Calculated properties

GW (G0W0 from LDA) predicts that B1 lead selenide has a theoretical band gap of 0.5 eV. When PbSe (Fm-3m) is measured, the band gap is 0.27 eV (approximate).
PBE predicts that ScIn₂N₃ [Cmc2₁] ([001] axis strained uniaxially by -1%) has a theoretical band gap of 1.5 eV.
PBE predicts that spinel CuAl₅S₈ has a theoretical band gap of 1.4 eV.
r2SCAN gives hexagonal gallium nitride (-0.75% equibiaxial strain in (0001)) a theoretical band gap of 2.3 eV. Measurements on unstrained GaN (P63mc) find a band gap of 3.45 eV (298 K, direct).
HSE06@PBE predicts that Al₂InGaO₆ [R3] has a theoretical band gap of 4.5 eV.
PBE+D3 gives fluorite-type Al2Cu [Fm-3m] a theoretical band gap of 0.0 eV. In experiments on Al2Cu (Al2Cu type, I4/mcm), the band gap is 0 eV (a metal, no gap).
PBE+D3(BJ) gives Al₄TeSe₂S [P31m] a theoretical band gap of 1.1 eV.
HSE06@PBE predicts that SiO2 [C2] (+1.5% biaxial strain in the (001) plane, other dimensions held) has a theoretical band gap of 7.3 eV. In experiments on unstrained SiO2 (amorphous, fused silica), the band gap is 9.0 eV (298 K).